According to r²SCAN, tetragonal yttrium nickel silicide (Y5Ni2Si) (space group No. 140) has a R(450 nm) of 47 %, a R(550 nm) of 54 %, a R(633 nm) of 56 % and a R(650 nm) of 56 %.